When the rhombohedral Rh₂Te₆O₁₅(02-21) surface (space group R-3, rhombohedral) is calculated with r²SCAN+rVV10, the surface energy is 0.77 J/m².

When the cubic ZnV₄S₈(210) surface (space group F-43m, cubic) is calculated with r2SCAN, the surface energy is 0.56 J/m².